Within GGA-PBEsol, MnRuAs2P2 (space group P2) (2/2 superlattice) is found to have a formation enthalpy of -0.44 eV/atom.
TaMoRhCu5 (space group Amm2) (1/1 superlattice) was studied in GGA-PBEsol, where its formation enthalpy equals 0.14 eV/atom.